{"compound": "clean Pt(111) surface", "system": "surface Pt atom (bonded to 9 Pt, and to C of the adsorbate; 0.1 Å above the adsorbate-free surface's top heavy atom) beside the adsorbed product of the step RuCp2 → Ru(C5H5)* + C5H5*, coverage 0.94 per nm²", "method": "r²SCAN ΔSCF on r²SCAN+rVV10 geometries", "remark": "its lab check passed, but had no case like this; the program warned about the relaxation's electronic state; the product may have lower forms", "core-level Pt 4f7/2 binding energy (from the Fermi level, calibrated to one measured line) [eV]": 71.49, "core-level Pt 4f7/2 binding-energy shift (relative to the substrate's own line) [eV]": 0.43, "initial-state part of the Pt 4f7/2 shift (relative to the substrate's own line) [eV]": 0.04, "final-state (screening) part of the Pt 4f7/2 shift (relative to the substrate's own line) [eV]": 0.39}
{"compound": "clean Ir(111) surface", "system": "Pt atom (in C9H15Pt; bonded to 8 C) of the adsorbed product of the step Pt(MeCp)Me3 → C9H15Pt* + H* (Pt(MeCp)Me3 dissociates at a C-H bond of the ring's methyl), coverage 0.98 per nm²", "method": "r²SCAN ΔSCF on r²SCAN+rVV10 geometries", "remark": "its lab check passed, but had no case like this; its calibration, in a metal, may not carry over; the product may have lower forms; a charge-transfer final state, so the main line may lie higher; less sure for a transition metal in a compound", "core-level Pt 4f7/2 binding energy (from the Fermi level, calibrated to one measured line) [eV]": 73.36}